Simulation summary

CdHg3Se4 (space group Pm-3m)
functional: DFT (r2SCAN)
density of states N(E) averaged over approximately EF ± 0.4 eV: 0.354 states/eV per atom
maximum phonon frequency at Γ (simulation cell): 157.7 1/cm

HfZrTiSe6 (space group P312)
functional: rVV10
lowest ω_opt(Γ) (< 0 if imaginary): 55.81 1/cm